Computed values

Within HSE06 hybrid DFT, CsRbMgCrH₆ in P3m1 (in the ferromagnetic phase) (remark: doubtful: it includes the strain energy of another functional's geometry) is found to have a formation energy of -0.23 eV per atom.